{"compound": "chalcopyrite MgSiP2", "space_group": "I-42d", "system": "start: r²SCAN", "method": "G0W0 from r2SCAN", "smallest vertical quasi-particle gap at the G₀W₀ level with an r²SCAN reference [eV]": 2.34, "lowest direct bandgap relative to the fundamental bandgap (one-shot GW from r2SCAN) [eV]": 0.00, "experiment": "band gap 2.03 eV (chalcopyrite, 298 K, pseudodirect, E perpendicular to c, photoconductivity)"}
{"compound": "chalcopyrite BeGeAs₂", "system": "start: r²SCAN", "method": "G0W0 from r2SCAN", "smallest vertical quasi-particle gap at the G₀W₀ level with an r²SCAN reference [eV]": 1.90, "lowest direct bandgap relative to the fundamental bandgap (one-shot GW from r2SCAN) [eV]": 0.37}
{"compound": "SiC", "space_group": "R3m", "system": "start: r²SCAN", "method": "G0W0 from r2SCAN", "smallest vertical quasi-particle gap at the G₀W₀ level with an r²SCAN reference [eV]": 4.55, "lowest direct bandgap relative to the fundamental bandgap (one-shot GW from r2SCAN) [eV]": 1.31, "experiment": "SiC (cubic, F-43m): smallest direct gap 6.0 eV (300 K)"}
{"compound": "ZnAl2TiN4", "space_group": "Pc", "system": "start: r²SCAN", "method": "G0W0 from r2SCAN", "smallest vertical quasi-particle gap at the G₀W₀ level with an r²SCAN reference [eV]": 5.01, "lowest direct bandgap relative to the fundamental bandgap (one-shot GW from r2SCAN) [eV]": 0.31}
{"compound": "MgZn₂Be₃Te₆", "space_group": "#122", "system": "start: r²SCAN", "method": "G0W0 from r2SCAN", "smallest vertical quasi-particle gap at the G₀W₀ level with an r²SCAN reference [eV]": 3.32, "lowest direct bandgap relative to the fundamental bandgap (one-shot GW from r2SCAN) [eV]": 0.02}
{"compound": "RhTaO4", "space_group": "Cmm2", "system": "start: r²SCAN", "method": "G0W0 from r2SCAN", "smallest vertical quasi-particle gap at the G₀W₀ level with an r²SCAN reference [eV]": 1.48, "lowest direct bandgap relative to the fundamental bandgap (one-shot GW from r2SCAN) [eV]": 0.04}
{"compound": "half-Heusler ScPtSb", "system": "start: r²SCAN", "method": "G0W0 from r2SCAN", "smallest vertical quasi-particle gap at the G₀W₀ level with an r²SCAN reference [eV]": 1.29, "lowest direct bandgap relative to the fundamental bandgap (one-shot GW from r2SCAN) [eV]": 0.46}
{"compound": "GaTeBr", "space_group": "#58", "system": "start: r²SCAN", "method": "G0W0 from r2SCAN", "smallest vertical quasi-particle gap at the G₀W₀ level with an r²SCAN reference [eV]": 3.35, "lowest direct bandgap relative to the fundamental bandgap (one-shot GW from r2SCAN) [eV]": 0.00}